formula, space group, system, theory, wire-grid PER at 365 nm [dB], wire-grid transmission for the passed polarisation at 365 nm [%]
CuNi3O7, P-1, "gap: own, wavelength: 365, period: 100, width: 30, height: 150", "Meep, on r2SCAN", 27.0, 66
Re3CoOs, Cmcm, "gap: HSE06, wavelength: 365, period: 100, width: 30, height: 150", "Meep, on r2SCAN", 45.2, 62